Calculated properties

Within HSE06 on r2SCAN geometries, a Ga atom (with a share of the trapped electrons; neighbours O at 1.94, 1.94 and 2.02 Å; nearest metal Zn at 2.43 Å; 1.6 Å from the defect) at an O vacancy holding one H (charge -1; as H on metal; the missing O was bonded to 1 Ga and 2 Zn; nearest metals Zn at 1.5 Å, Ga at 1.6 Å, Zn at 1.9 Å, Ga at 3.2 Å and Zn at 3.2 Å) in amorphous Ga-Zn oxide (Ga:Zn = 1:2) (remark: such values missed their lab check; a learned potential made the glass; metals trap two of the electrons, and in HSE06 such forms are almost never as stable as charge +1) is found to have a quadrupole coupling C_Q of ⁷¹Ga of -29.5 MHz and a field-gradient asymmetry η of 0.78.

Within r2SCAN with semicore states, a Ga atom (bonded to 4 O at 1.83 to 1.93 Å) (the higher in coupling of 2 such) in amorphous oxide with a metal composition of In:Ga:Zn = 2:3:1 (pristine structure from quench run 4) (remark: such values missed their lab check; a learned potential made the glass) is found to have a quadrupole coupling C_Q of ⁷¹Ga of 18.2 MHz.

A Ga atom (bonded to 4 O; 2.90 Å from the defect) at interstitial H (charge +1; as a hydroxyl; nearest metals Ga at 2.4 Å, Ga at 2.4 Å, Ga at 2.6 Å, Ga at 2.9 Å and Ga at 2.9 Å) in amorphous Ga-Zn-O with Ga:Zn = 2:1 was studied in HSE06 on r2SCAN geometries (remark: such values missed their lab check; a learned potential made the glass; includes a lasting rearrangement of the glass), where its quadrupole coupling C_Q of ⁷¹Ga equals 20.8 MHz.

A Ga atom (bonded to 4 O; 3.67 Å from the defect) at interstitial H (charge +1; as a hydroxyl; nearest metals Ga at 2.3 Å, Ga at 2.5 Å, In at 2.7 Å, In at 2.8 Å and Ga at 3.3 Å) in amorphous In-Ga-O with In:Ga = 1:1 was studied in HSE06 on r2SCAN geometries (remark: such values missed their lab check; a learned potential made the glass; includes a lasting rearrangement of the glass), where its quadrupole coupling C_Q of ⁷¹Ga equals 21.7 MHz.

Within LAK on r2SCAN geometries, a Ga atom (bonded to 4 O; 2.88 Å from the defect) at an O vacancy (charge +2; the missing O was bonded to 2 Ga and 1 Zn; nearest metals Ga at 2.5 Å, Zn at 2.7 Å, Ga at 2.7 Å, Ga at 2.9 Å and Ga at 3.1 Å) in amorphous oxide with a metal composition of In:Ga:Zn = 1:2:1 (remark: such values missed their lab check; a learned potential made the glass) is found to have a quadrupole coupling C_Q of ⁷¹Ga of -10.5 MHz.

Within HSE06 on r2SCAN geometries, a Ga atom (bonded to 5 O; 3.92 Å from the defect) at an O vacancy (charge 0; the missing O was bonded to 1 In and 2 Ga; nearest metals Ga at 1.4 Å, In at 1.7 Å, Ga at 2.6 Å, Ga at 3.5 Å and Ga at 3.5 Å) in amorphous In-Ga-O with In:Ga = 1:5 (remark: such values missed their lab check; a learned potential made the glass; includes a lasting rearrangement of the glass) is found to have a quadrupole coupling C_Q of ⁷¹Ga of 17.0 MHz.

Within r2SCAN with semicore states, a Ga atom (bonded to 4 O at 1.82 to 1.95 Å) in amorphous Ga-Zn oxide (Ga:Zn = 5:1) (defect-free, quenched sample 3) (remark: such values missed their lab check; a learned potential made the glass) is found to have a quadrupole coupling C_Q of ⁷¹Ga of 25.6 MHz.

Within HSE06 on r2SCAN geometries, a Ga atom (bonded to 4 O and 1 H; to 5 O without the defect; 2.02 Å from the defect) at an O vacancy with one H 3.1 Å away (charge -1; as H on metal; the missing O was bonded to 1 In, 1 Ga and 2 Zn; the metals nearest to the vacant site are In at 1.7 Å, In at 2.1 Å, Zn at 2.2 Å, Ga at 2.7 Å and Zn at 3.2 Å) in amorphous oxide with a metal composition of In:Ga:Zn = 1:1:2 (remark: such values missed their lab check; a learned potential made the glass; metals trap two of the electrons, and in HSE06 such forms are almost never as stable as charge +1; includes a lasting rearrangement of the glass) is found to have a quadrupole coupling C_Q of ⁷¹Ga of -30.1 MHz.

Within r2SCAN with semicore states, a Ga atom (bonded to 5 O at 1.85 to 2.07 Å) in Ga₂O₃ with an amorphous structure (pristine structure from quench run 6) (remark: such values missed their lab check; a learned potential made the glass) is found to have a quadrupole coupling C_Q of ⁷¹Ga of -21.3 MHz.

Within HSE06 on r2SCAN geometries, a Ga atom (bonded to 4 O; 3.09 Å from the defect) at interstitial H (charge +1; as a hydroxyl; nearest metals Zn at 2.3 Å, Ga at 2.5 Å, Ga at 2.6 Å, Zn at 2.7 Å and Ga at 3.1 Å) in amorphous oxide with a metal composition of In:Ga:Zn = 1:3:6 (remark: such values missed their lab check; a learned potential made the glass) is found to have a quadrupole coupling C_Q of ⁷¹Ga of 16.6 MHz.

Within r2SCAN, a Ga atom (bonded to 4 O; to 5 O without the defect; 2.46 Å from the defect) at an O vacancy with one H 4.3 Å away (charge +1; as H on metal; the missing O was bonded to 3 Ga and 1 Zn; the metals nearest to the vacant site are Ga at 2.1 Å, Zn at 2.2 Å, Ga at 2.4 Å, Ga at 2.5 Å and Ga at 3.1 Å) in amorphous InGaZnO₄ with a low mass density of 5.53 g cm⁻³ (remark: such values missed their lab check; a learned potential made the glass; the structure isn't a minimum in HSE06) is found to have a quadrupole coupling C_Q of ⁷¹Ga of 12.4 MHz and a field-gradient asymmetry η of 0.40.

Within HSE06 on r2SCAN geometries, a Ga atom (bonded to 5 O; 3.58 Å from the defect) at interstitial H (charge -1; as a hydroxyl; nearest metals In at 2.6 Å, In at 2.6 Å, In at 2.8 Å, In at 2.9 Å and In at 3.3 Å) in amorphous In-Ga-O with In:Ga = 2:1 (remark: such values missed their lab check; a learned potential made the glass; metals trap two of the electrons, and in HSE06 such forms are almost never as stable as charge +1) is found to have a quadrupole coupling C_Q of ⁷¹Ga of 24.8 MHz.

A Ga atom (bonded to 4 O; 3.80 Å from the defect) at an O vacancy holding one H (charge +1; as H on metal; the missing O was bonded to 1 Ga and 2 Zn; nearest metals Zn at 1.6 Å, Zn at 1.9 Å, Ga at 2.8 Å, Ga at 3.2 Å and Ga at 3.4 Å) in amorphous Ga-Zn oxide (Ga:Zn = 1:1) was studied in r2SCAN (remark: such values missed their lab check; a learned potential made the glass; includes a lasting rearrangement of the glass), where its quadrupole coupling C_Q of ⁷¹Ga equals -17.1 MHz and its field-gradient asymmetry η equals 0.49.

Within LAK on r2SCAN geometries, a Ga atom (neighbours O at 1.95, 1.97, 2.02, 2.04 and 2.10 Å; H at 1.66 Å; nearest metal Zn at 2.74 Å; 1.66 Å from the defect) at interstitial H (charge -1; as H on metal; nearest metals Ga at 1.7 Å, Zn at 1.8 Å, Ga at 2.8 Å, Ga at 3.0 Å and Ga at 3.1 Å) in amorphous oxide with a metal composition of In:Ga:Zn = 1:4:1 (remark: such values missed their lab check; a learned potential made the glass; usually not the lowest form at this charge) is found to have a quadrupole coupling C_Q of ⁷¹Ga of -16.4 MHz and a field-gradient asymmetry η of 0.53.

A Ga atom (bonded to 4 O; to 5 O without the defect; 2.08 Å from the defect) at an O vacancy (charge +2; the missing O was bonded to 1 In and 2 Ga; nearest metals Ga at 2.1 Å, In at 2.1 Å, Ga at 2.2 Å, Ga at 2.6 Å and Ga at 3.4 Å) in amorphous In-Ga-O with In:Ga = 1:2 was studied in LAK on r2SCAN geometries (remark: such values missed their lab check; a learned potential made the glass), where its quadrupole coupling C_Q of ⁷¹Ga equals 22.3 MHz.

Within HSE06 on r2SCAN geometries, a Ga atom (with a share of the trapped electrons; neighbours O at 1.87, 1.91 and 1.96 Å; nearest metal Zn at 2.48 Å; 4.16 Å from the defect) at interstitial H (charge -1; as a hydroxyl; nearest metals Zn at 2.4 Å, Zn at 2.5 Å, Zn at 2.5 Å, Zn at 2.6 Å and Ga at 2.8 Å) in amorphous Ga-Zn-O with Ga:Zn = 1:5 (remark: such values missed their lab check; a learned potential made the glass; metals trap two of the electrons, and in HSE06 such forms are almost never as stable as charge +1; includes a lasting rearrangement of the glass) is found to have a quadrupole coupling C_Q of ⁷¹Ga of 21.6 MHz and a field-gradient asymmetry η of 0.72.

A Ga atom (bonded to 5 O; 3.05 Å from the defect) at interstitial H (charge -1; as a hydroxyl; nearest metals Zn at 2.3 Å, In at 2.5 Å, Zn at 2.5 Å, In at 2.7 Å and In at 3.0 Å) in amorphous oxide with a metal composition of In:Ga:Zn = 3:1:1 was studied in r2SCAN (remark: such values missed their lab check; a learned potential made the glass; metals trap two of the electrons, and in HSE06 such forms are almost never as stable as charge +1), where its quadrupole coupling C_Q of ⁷¹Ga equals -28.8 MHz and its field-gradient asymmetry η equals 0.31.